Calculated properties

hydroxylated wurtzite ZnO(0001) with a bridging OH density of 5.6 × 10¹⁴ cm⁻², surface Zn atom (bonded to 4 O; 1.3 Å below the adsorbate-free surface's top heavy atom; one of 2 alike) beside intact adsorbed Cl2, coverage 0.92 per nm² / PBEsol ΔSCF on r2SCAN+rVV10 geometries (remark: its lab check passed, but had no case like this; the slab has an unscreened polarization field; partly dissociated, with a bond stretched by over 18%; the slab's own field lowers the top's lines by roughly 0.2 eV against the substrate's; at best metastable, as a reacted form is lower; a bond of the surface opens) / core-level Zn 2p3/2 binding-energy shift (relative to the substrate's own line): 0.50 eV